DFT results

rhodium at the Σ13 (510)[001] symmetric tilt boundary of body-centered cubic Mo, Mo substitutional site, 2.2 Å off the boundary plane, 1 solute/0.76 nm² | r²SCAN (remark: this method missed its lab check) | dopant or impurity segregation energy, bulk Mo substitutional site as zero (negative if trapped) -0.66 eV